Simulation summary

When YbMg2Sb2 (P-3m1) is calculated with rVV10, the formation energy is -0.69 eV atom⁻¹.

We ran DFT-LDA on LiAgZnBr4 (I-4) and found that its formation energy is -1.12 eV atom⁻¹.

When NbVC (Cmmm) is calculated with r2SCAN meta-GGA, the formation energy is -0.54 eV atom⁻¹.

We ran SOGGA11 on orthorhombic OsPt5 (Cmmm) and found that its formation energy is 0.07 eV atom⁻¹.

We ran OFR2 on Ti2W (P-3m1) and found that its formation energy is -0.01 eV atom⁻¹.

We ran rMS-RPBEl on tetragonal MgAgAs (P4/nmm) and found that its formation energy is -0.32 eV atom⁻¹.

When TaRu2RhAl2 (P4mm) is calculated with optB88-vdW, the formation energy is -0.70 eV atom⁻¹.

We ran vdW-DF-C09 on tetragonal Mg4Cu3In (P4/mmm) and found that its formation energy is -0.04 eV atom⁻¹.

We ran r2SCAN meta-GGA on rhombohedral AuAlS2 (R-3m) and found that its formation energy is -0.87 eV atom⁻¹.

We ran r2SCAN meta-GGA on rhombohedral ordered GeS0.375Se0.5Te0.125 (R3m) and found that its formation energy is -0.15 eV atom⁻¹.

We ran r2SCAN meta-GGA on orthorhombic V2H (C222) and found that its formation energy is -0.19 eV atom⁻¹.

We ran HSE06 hybrid DFT on trigonal ordered LaPtSb0.5P0.5 (P3m1) (remark: doubtful: it includes the strain energy of another functional's geometry) and found that its formation energy is -1.45 eV atom⁻¹.

When tetragonal W2RhAg (I4/mmm) is calculated with HSE06 hybrid DFT, the formation energy is 0.48 eV atom⁻¹.

When monoclinic ordered Sr0.5Ca0.5O2 (P2/c) is calculated with r2SCAN meta-GGA, the formation energy is -2.11 eV atom⁻¹.

We ran r2SCAN+rVV10+SOC on monoclinic HfZrSnSe5Te (Cm) and found that its formation energy is -1.08 eV atom⁻¹.

We ran GGA-PBEsol on trigonal WHfZrO6 (P312) and found that its formation energy is -2.71 eV atom⁻¹.

We ran MACE-MPA-0 (machine-learned potential) on rhombohedral KYSSe (R3m) and found that its formation energy is -1.83 eV atom⁻¹.

Experiment gives CaF2 (fluorite, Fm-3m) a formation enthalpy of -1228 kJ/mol (298.15 K). When CaF2 (P42/mnm) is calculated with MS-PBEl, the formation energy is -3.81 eV atom⁻¹.

We ran PET-OMat-S (machine-learned potential) on monoclinic Mg2PtAuGa (C2/c) and found that its formation energy is -0.60 eV atom⁻¹.

When rhombohedral Ba2AgO2F (R-3m) is calculated with PBEsol+D3, the formation energy is -2.46 eV atom⁻¹.

When BeZn2O3 (Imm2) is calculated with optB86b-vdW, the formation energy is -2.00 eV atom⁻¹.

We ran PET-OMat-S (machine-learned potential) on CsRb3Se2 (P-4m2) and found that its formation energy is -1.06 eV atom⁻¹.

We ran MS2 on tetragonal Ni2AgGa (I4/mmm) (remark: doubtful: it includes the strain energy of another functional's geometry) and found that its formation energy is -0.07 eV atom⁻¹.

We ran DFT-LDA on cubic Hf3As4 (I-43d) (remark: doubtful: it includes the strain energy of another functional's geometry) and found that its formation energy is -0.86 eV atom⁻¹.